First-principles data

Cu2InAlO4 (P-3m1), neutral Cu-on-In antisite, 32-atom cell
functional: B3LYP
remark: doubtful
net spin moment of the cell: 2 μB

InGa3Se4 (P3m1), Zn substituting for Ga (site 2 of 3), 1 in 12
functional: PBE+D3(BJ)
remark: doubtful
net spin moment of the cell: 0.185 μB
largest spin moment on one atom: 0.011 μB

Sc3Y2N5 (I4/mmm, tetragonal), neutral V_N (next to 1 Sc and 5 Y), 50-atom supercell
functional: r²SCAN+D3(BJ)
remark: doubtful
net spin moment of the cell: 0.000 μB
largest spin moment on one atom: 0.000 μB

SrCaTi2O6 (I-42m, tetragonal), Bi_Ca, 1-in-4 replacement
functional: HSEsol
remark: doubtful
net spin moment of the cell: 0.995 μB

CoRu7Ge4Si4 (P1, triclinic), pair in the far arrangement
functional: DFT (PBE)
net spin moment of the cell: 2.023 μB
largest spin moment on one atom: 0.817 μB

SiGe (P3m1, trigonal), P_Si (site 4 of 4), 1-in-16 replacement
functional: DFT (PBEsol)
remark: doubtful
net spin moment of the cell: 0.494 μB
largest spin moment on one atom: 0.020 μB

Ti2Fe4InAs (R-3m, rhombohedral), Pb_In, 1-in-4 replacement
functional: DFT (PBE)
net spin moment of the cell: 1.012 μB
largest spin moment on one atom: 0.153 μB

cubic barium chloride (Fm-3m, cubic), neutral Cu_i, 24-atom supercell
functional: PBE+D3(BJ)
net spin moment of the cell: 1 μB
largest spin moment on one atom: 0.803 μB

Zn3SeTe2 (I-4m2, tetragonal), Sb_Te, 1-in-10 replacement
functional: DFT (PBEsol)
remark: doubtful: the moment doesn't fit the electron count, so bands are partly filled on this k-mesh
net spin moment of the cell: 0.540 μB
largest spin moment on one atom: 0.052 μB

spinel cadmium chromium selenide (Fd-3m, cubic), neutral Cd_Cr, 28-atom supercell
functional: DFT (PBEsol)
net spin moment of the cell: 20 μB
largest spin moment on one atom: 2.784 μB

Sn2PtS4Se2 (P3m1, trigonal), Sb_Se (next to 3 Pt), 12.5% Sb substitution
functional: PBE+D3(BJ)
remark: doubtful: the moment doesn't fit the electron count, so bands are partly filled on this k-mesh
net spin moment of the cell: 0.787 μB
largest spin moment on one atom: 0.116 μB

BiMn2SbO6 (R3, rhombohedral), neutral Cu_i, 30-atom supercell
functional: PBE+U
net spin moment of the cell: 25 μB
largest spin moment on one atom: 4.197 μB

In2Ga2P3As (R3m, rhombohedral), neutral V_In (next to 4 P), 32-atom supercell
functional: r²SCAN+D3(BJ)
remark: doubtful: the moment doesn't fit the electron count, so bands are partly filled on this k-mesh
net spin moment of the cell: 0.734 μB
largest spin moment on one atom: 0.161 μB

magnesite (magnesium carbonate) (R-3c, rhombohedral), H_O, 1-in-18 replacement
functional: vdW-DF-cx
net spin moment of the cell: 1 μB
largest spin moment on one atom: 0.485 μB

GaAlAs2 (P3m1, trigonal), neutral As_Ga (site 1 of 3), 48-atom supercell
functional: DFT (PBEsol)
remark: doubtful
net spin moment of the cell: 0.191 μB
largest spin moment on one atom: 0.020 μB

In2Ga9GeAs12 (P3m1, trigonal), middle one of the dopant pairs
functional: r2SCAN meta-GGA
remark: doubtful
net spin moment of the cell: 0.213 μB
largest spin moment on one atom: 0.019 μB

Ge3Si3N8 (C2, monoclinic), Sb_Ge (site 1 of 2), 1-in-6 replacement
functional: rev-vdW-DF2
remark: doubtful
net spin moment of the cell: 0.110 μB
largest spin moment on one atom: 0.021 μB

hafnium nitride iodide, Se_I in a sheet, 1-in-8 replacement
functional: DFT (PBE)
remark: doubtful
net spin moment of the cell: 0.245 μB
largest spin moment on one atom: 0.038 μB

lithium tantalate (Cmcm, orthorhombic), neutral Ta_Li, 30-atom supercell
functional: DFT (PBE)
remark: doubtful
net spin moment of the cell: 1.998 μB
largest spin moment on one atom: 0.536 μB

tin carbide (P6_3mc, hexagonal), neutral H_i, 32-atom supercell
functional: DFT (PBEsol)
remark: doubtful: the moment doesn't fit the electron count, so bands are partly filled on this k-mesh
net spin moment of the cell: 0.889 μB
largest spin moment on one atom: 0.230 μB

glaserite-type K3NaSe2O8, Nb_Se, 1-in-6 replacement
functional: r²SCAN+D3(BJ)-ATM
net spin moment of the cell: 1 μB
largest spin moment on one atom: 0.474 μB

SrSnS3 (Pnma, orthorhombic), In_Sn, 25% In substitution
functional: AM05
remark: doubtful
net spin moment of the cell: 0.465 μB
largest spin moment on one atom: 0.170 μB

lanthanum yttrium oxide (Cm, monoclinic), neutral V_La, biaxial ε∥ = +4.5% on (10-10), 30 atoms/cell
functional: revTPSS
net spin moment of the cell: 3 μB
largest spin moment on one atom: 0.422 μB

ScInGa2O6 (R3, rhombohedral), neutral V_Sc, 40-atom supercell
functional: DFT (PBEsol)
net spin moment of the cell: 2.999 μB
largest spin moment on one atom: 0.373 μB